Calculated properties

## La2Rh2Ag (P2/m), +2.4% biaxial strain in the (001) plane
PBEsol results
remark: doubtful: it relaxed to a cell whose proportions differ from the given one's by over 8%
density of states within about 0.2 eV of the Fermi level: 0.698 states/eV per atom
energy relative to the unstrained cell: 10.82 meV/atom
mean in-plane stress, positive in tension: 3.005 GPa